Calculated properties

Compound & Case & Method & Remark & Result \\
\hline
antiferrodistortive strontium titanium oxide & Mg_Ti–H_i complex, charge 0, spin 1/2, about C1 symmetry & r²SCAN on HSE06 geometries & this charge is never the stable one; some of the distortion may be the host's own & net spin on all the H atoms 0.00 electrons; net spin on all the Mg atoms 0.00 electrons; net spin on all the O atoms 1.08 electrons; net spin on all the Sr atoms -0.01 electrons; net spin on all the Ti atoms -0.06 electrons \\
m-hafnium dioxide & Sr_Hf–H_i complex, charge 0, spin 1/2, about C1 symmetry & PBEsol on HSE06 geometries & this charge is never the stable one & net spin on all the H atoms 0.00 electrons; net spin on all the Hf atoms -0.01 electrons; net spin on all the O atoms 0.99 electrons; net spin on all the Sr atoms 0.02 electrons \\